r2SCAN+rVV10 run on tetragonal CsCuAl3Si (space group P4/nmm, No. 129) finished: magnetic moment per atom = 0.00 μ_B/atom
r²SCAN run on rhombohedral Ti6TlB11 (space group R-3m, No. 166) finished: magnetic moment per atom = 0.00 μ_B/atom
r²SCAN run on Sc4Zr8N15 (space group C2/m) finished: magnetic moment per atom = 0.00 μ_B/atom
r2SCAN+rVV10 run on rhombohedral Ti2Nb4Cd4Al2C3 (space group R-3m, No. 166) finished: magnetic moment per atom = 0.00 μ_B/atom
r²SCAN run on Ba6Mg2MnHfMo2O18 (space group Immm) finished: magnetic moment per atom = 0.00 μ_B/atom
r2SCAN+rVV10 run on orthorhombic Ge3AsTe4 (space group Imm2, No. 44) finished: magnetic moment per atom = 0.00 μ_B/atom
r²SCAN run on tetragonal Ta4AsS (space group P4mm, No. 99) finished: magnetic moment per atom = 0.00 μ_B/atom
r²SCAN run on Zn32SiTe31 (space group P-4m2) (remark: the magnetic order is undecided) finished: magnetic moment per atom = 0.00 μ_B/atom
r2SCAN+rVV10 run on monoclinic BC35N2 (space group Cm, No. 8) finished: magnetic moment per atom = 0.00 μ_B/atom
r2SCAN+rVV10 run on orthorhombic KHf2Se4 (space group Pnma, No. 62) finished: magnetic moment per atom = 0.00 μ_B/atom
r²SCAN run on NaSrZnSiC6 (space group P3m1) finished: magnetic moment per atom = 0.00 μ_B/atom
LDA run on La2Pt6Si (space group P4mm) finished: magnetic moment per atom = 0.00 μ_B/atom
r²SCAN run on tetragonal Y4HfN5 (space group I4/m, No. 87) finished: magnetic moment per atom = 0.00 μ_B/atom
r²SCAN run on monoclinic PbY8Sc7O16(O2)8 (space group Pm, No. 6) finished: magnetic moment per atom = 0.00 μ_B/atom
r2SCAN+U run on CuMg12Ni4ScO18 (space group P4/nmm) finished: magnetic moment per atom = 0.00 μ_B/atom
r²SCAN run on AgIrO3 (space group Fd-3m) finished: magnetic moment per atom = 0.00 μ_B/atom
r²SCAN run on orthorhombic W3Ir2Pt3 (space group Amm2, No. 38) finished: magnetic moment per atom = 0.00 μ_B/atom
r2SCAN+U+rVV10 run on monoclinic Ni(HNO3)(NO3)2 (space group Pc, No. 7) (remark: the magnetic order is undecided) finished: magnetic moment per atom = 0.14 μ_B/atom
r²SCAN run on monoclinic Ca2Zr3O8 (space group C2/m, No. 12) finished: magnetic moment per atom = 0.00 μ_B/atom
r²SCAN run on rhombohedral Ge3Ir2S3 (space group R-3, No. 148) finished: magnetic moment per atom = 0.00 μ_B/atom
r²SCAN run on orthorhombic PbHfO3 (space group Pbam, No. 55) finished: magnetic moment per atom = 0.00 μ_B/atom
r²SCAN run on tetragonal Tc5Si3 (space group I4/mcm, No. 140) finished: magnetic moment per atom = 0.00 μ_B/atom
r²SCAN run on tetragonal LaPdGe (space group P4/nmm, No. 129) finished: magnetic moment per atom = 0.00 μ_B/atom
r²SCAN run on RbW2O6 (space group Cmmm) finished: magnetic moment per atom = 0.00 μ_B/atom
r²SCAN run on Pd2Cu (space group Immm) finished: magnetic moment per atom = 0.00 μ_B/atom
r2SCAN+rVV10 run on orthorhombic Tc3Ge2As (space group Pnma, No. 62) (remark: the magnetic order is undecided) finished: magnetic moment per atom = 0.00 μ_B/atom
r2SCAN+rVV10 run on tetragonal KAl(CN2)2 (space group I-42d, No. 122) finished: magnetic moment per atom = 0.00 μ_B/atom
r²SCAN run on orthorhombic Cu6Au3BeZn5 (space group Imm2, No. 44) finished: magnetic moment per atom = 0.00 μ_B/atom
r²SCAN run on tetragonal ordered TiOs2Sn0.5Ge0.5 (space group P4/mmm, No. 123) finished: magnetic moment per atom = 0.00 μ_B/atom
HSE06 run on CsLaTh2O6 (space group P63/mmc) finished: magnetic moment per atom = 0.00 μ_B/atom
r2SCAN+U+rVV10 run on monoclinic Y2CoHfO6 (space group P21/c, No. 14) finished: magnetic moment per atom = 0.00 μ_B/atom
r²SCAN run on monoclinic Mn2As2O7 (space group C2, No. 5) finished: magnetic moment per atom = 0.00 μ_B/atom